| crystal | space group | system | functional | remark | result |
|---|---|---|---|---|---|
| HfTaV2Ge2 | P4mm | Zr substituting for Hf, 1 in 4 | DFT (PBEsol) | - | near-Fermi-level density of states (DOS, window half-width ≈ 0.4 eV) 0.488 states/eV per atom |
| MoN | P6$_3$/mmc | Pt replacing Mo (Pt$_\text{Mo}$) (site 2 of 2), 1 in 16 | HSE12 | doubtful: the cell isn't fully relaxed | near-Fermi-level density of states (DOS, window half-width ≈ 0.4 eV) 0.265 states/eV per atom |
| Po | R$\bar{3}$m | (0001) face, 12.6 Å film | hybrid DFT (HSE06) | - | vacuum work function 4.47 eV |
| PrTlMo2O8 | P4/nnc | - | LDA+U+SOC | doubtful | maximum local spin moment 1.853 Bohr magnetons |
| ordered K$_{1.5}$Na$_{1.5}$Bi | P3m1 | (11$\bar{2}$0) face, 11.3 Å film | hybrid DFT (HSE06) | - | ionization potential (IP) 3.18 eV |
| Mg$_6$NiO$_8$ | Fm$\bar{3}$m | - | DFT (r2SCAN) | - | bulk modulus B 155 GPa |
| ordered Sn$_{0.5}$Ge$_{0.25}$Si$_{0.25}$ | I$\bar{4}$2d | (110) face, 6.4 Å film, hydrogen-capped | hybrid DFT (HSE06) | - | calculated direct gap E$_g$,dir 1.977 eV |
| RbKAgP | Amm2 | Na replacing Rb (Na$_\text{Rb}$), 1 in 8 | DFT (r2SCAN) | - | substitution energy 0.15 eV |
| Na$_2$In$_2$SiS$_6$ | Cc | B replacing Si (B$_\text{Si}$), 1 in 4 | DFT (r2SCAN) | - | total spin moment per cell 1 Bohr magnetons; maximum local spin moment 0.266 Bohr magnetons |
| Hf$_2$CrN$_3$ | Immm | (001) face, 4.6 Å film | DFT (PBEsol) | - | E$_{surf}$ 3.16 J m⁻² |
| YTi$_6$Sn$_4$ | R$\bar{3}$m | (10$\bar{1}$1) face, 14.5 Å film | hybrid DFT (HSE06) | - | near-Fermi-level density of states (DOS, window half-width ≈ 0.2 eV) 0.690 states/eV per atom |
| Mg2LaPd2 | I4/mmm | (100) surface, 10.3 Å film | DFT (r2SCAN) | - | E$_{surf}$ 1.03 J m⁻² |
| Ta$_3$W$_{12}$Mo | C2/m | Bi replacing W (Bi$_\text{W}$) (site 5 of 6), 1 in 36 | hybrid DFT (HSE06) | doubtful | substitution energy 3.05 eV |
| Zr$_4$Zn$_2$S | C2/m | (100) face, 13.3 Å film | hybrid DFT (HSE06) | - | near-Fermi-level density of states (DOS, window half-width ≈ 0.2 eV) 0.844 states/eV per atom |
| Ag$_2$MnF$_5$ | C2/c | Mg replacing Ag (Mg$_\text{Ag}$), 1 in 8 | MS0 | - | calculated widest band gap in the vicinity of the Fermi level 0.957 eV; calculated highest occupied to lowest unoccupied eigenvalue gap 0.957 eV |
| La$_2$Pd$_2$Au$_3$ | C2/m | neutral interstitial B (B$_\text{i}$), 28-atom cell, from the pure elements | r2SCAN+D3(BJ) | - | formation energy E$_f$ 1.55 eV |